Simulation summary

underdense amorphous InGaZnO4 of density 5.24 g/cm³, O atom (bonded to 1 In and 2 Ga; 3.68 Å from the defect) at interstitial H (charge -1; as H on metal; nearest metals Ga at 1.6 Å, Ga at 1.8 Å, Ga at 2.6 Å, Zn at 2.7 Å and Zn at 3.4 Å)
functional: HSE06 on r²SCAN geometries
remark: such values missed their lab check; a learned potential made the glass; usually not the lowest form at this charge
nuclear quadrupole coupling constant C_Q of ¹⁷O: 3.29 MHz